DFT results

formula; symmetry; functional; remark; migration energy Em for 3D diffusion of H_i [eV]
Rb3Ta(O2)4; I-42m, No. 121; r2SCAN (on a learned potential's structures, which DFT didn't relax again where its forces were small, with any size correction from that potential's own relaxations); here with no correction for the supercell's size; 0.737
SrGa4O7; C2/c; r2SCAN (on a learned potential's structures, which DFT didn't relax again where its forces were small, with any size correction from that potential's own relaxations); here with no correction for the supercell's size; 1.103